{"compound": "ZrS2(0001) [P-3m1] on a Mg2Ge(110) [Fm-3m] substrate", "method": "r²SCAN+rVV10 with HSE06 band edges", "E_v(ZrS2) - E_v(Mg2Ge) [eV]": -1.06, "E_c(ZrS2) - E_c(Mg2Ge) [eV]": 0.189}